DFT results

When trigonal Sn2AsTe (space group P-3m1) is calculated with r2SCAN, the density of states within about 0.4 eV of the Fermi level is 0.433 states/eV per atom.